Simulation summary

Task: estimate the HISS result for the (100) surface of K2CdCl4 (C2/m) (11.5 Å film).
Answer: ionization potential 7.60 eV

Q: What does N12 give for the (100) Rh2Sb surface (No. 62) (5.7 Å thick film) (remark: doubtful: it includes the strain energy of another functional's geometry)?
A: The surface energy γ is 1.18 J/m^2.

Task: estimate the DFT-PBEsol result for a neutral v_Bi center in BiUTe (No. 129) (24-atom supercell).
Answer: average DOS within approximately ±0.4 eV of the Fermi level 2.311 states/eV per atom, electron spin polarization in an energy window around EF 87.83 %, net spin magnetic moment per cell 21.35 μB and highest spin moment of any atom 2.385 μB

Q: What does r²SCAN+D3(BJ)-ATM give for a S_Se center (site 4 of 8) in Zn3HgCd4Se8 (No. 156) (sublattice concentration 1/24)?
A: The substitution energy is -0.32 eV.

Task: estimate the DFT-r2SCAN result for the (110) surface of CaYPt2 (P4/mmm) (12.2 Å film) (remark: doubtful).
Answer: average DOS within approximately ±0.2 eV of the Fermi level 0.515 states/eV per atom

Q: What does DFT (LDA) give for the (11-20) ScInO3 surface (No. 160) (5.1 Å thick film) (remark: doubtful: it includes the strain energy of another functional's geometry)?
A: The surface energy γ is 1.55 J/m^2.

Q: What does DFT-PBEsol give for VHfO4 (No. 14)?
A: The net magnetic moment μ is 0.17 Bohr magnetons per atom.

Task: estimate the optPBE-vdW result for a (101)-oriented film of Al4AuPd (slab thickness ca. 14 Å, Miller indices {111} in the underlying cubic lattice, Ga substitution at the outermost Al positions) (remark: doubtful).
Answer: average DOS within approximately ±0.2 eV of the Fermi level 0.434 states/eV per atom